## a-(SiO2)0.81(B2O3)0.095(P2O5)0.095
r²SCAN with HSE06's shift results
remark: a learned potential made the glass
theoretical optical gap E_opt from Tauc extrapolation: 7.88 eV
refractive index at 633 nm: 1.471

## Co68Ta6B26 metallic glass (at.%)
r²SCAN results
remark: a learned potential made the glass
mass density ρm: 9.169 g cm⁻³
average atomic coordination: 12.1
bond length averaged over all bonds: 2.404 Å
formation energy per atom: -0.0419 eV atom⁻¹

## amorphous Sb19Ge13Se40Te28
r²SCAN+rVV10 results
remark: a learned potential made the glass
mass density ρm: 5.095 g cm⁻³
E-modulus: 18.4 GPa
average atomic coordination: 2.54
bond length averaged over all bonds: 2.614 Å
formation energy per atom: -0.103 eV atom⁻¹

## a-Ge15Sb23Te22Se40 (at.%)
r²SCAN+rVV10 results
remark: a learned potential made the glass
mass density ρm: 5.113 g cm⁻³
E-modulus: 19.3 GPa
average atomic coordination: 2.60
bond length averaged over all bonds: 2.615 Å
formation energy per atom: -0.122 eV atom⁻¹

## amorphous Si14Te53Se33
r²SCAN with HSE06's shift results
remark: a learned potential made the glass
refractive index at 1550 nm: 3.493

## a-Ga10Ge32Se58 (at.%)
r²SCAN+rVV10 results
remark: a learned potential made the glass
mass density ρm: 4.599 g cm⁻³
E-modulus: 24.9 GPa
average atomic coordination: 2.90
bond length averaged over all bonds: 2.440 Å
formation energy per atom: -0.271 eV atom⁻¹

## amorphous Ga₂O₃–In₂O₃–SiO₂–WO₃ (45.9 mol% Ga₂O₃, 18 mol% In₂O₃, 19.7 mol% SiO₂, 16.4 mol% WO₃)
r²SCAN with HSE06's shift results
remark: a learned potential made the glass
theoretical optical gap E_opt from Tauc extrapolation: 4.07 eV
refractive index at 633 nm: 1.887

## a-(Al2O3)0.649(B2O3)0.153(SiO2)0.198
r²SCAN+rVV10 results
remark: a learned potential made the glass
mass density ρm: 2.876 g cm⁻³
E-modulus: 124 GPa
mean cation coordination number: 4.24
bond length averaged over all bonds: 1.736 Å
formation energy per atom: -3.05 eV atom⁻¹

## a-Si0.7Y0.16Mg0.14O0.41N0.913
r²SCAN results
remark: a learned potential made the glass
static dielectric constant: 11.0

## a-B59N33H8 (density 2.444 g/cm³)
r²SCAN results
remark: a learned potential made the glass
static dielectric constant: 9.70

## a-(La2O3)0.6(Al2O3)0.4
r²SCAN results
remark: a learned potential made the glass
static dielectric constant: 18.9

## Fe64Si20B16 metallic glass (at.%)
r²SCAN results
remark: a learned potential made the glass
mass density ρm: 6.635 g cm⁻³
average atomic coordination: 11.8
bond length averaged over all bonds: 2.473 Å
formation energy per atom: -0.0557 eV atom⁻¹